Simulation summary

crystal & symmetry & method & remark & ΔH$_{mix}$ relative to SiO$_{2}$ (P42/mnm) and HfO$_{2}$ (P42/mnm) [meV atom⁻¹] \\
\hline
HfSiO$_{4}$ & I4$_{1}$md & HSE06 & doubtful: it includes the strain energy of another functional's geometry & 178.7 \\
Hf$_{3}$SiO$_{8}$ & Immm & LDA & - & 102.2 \\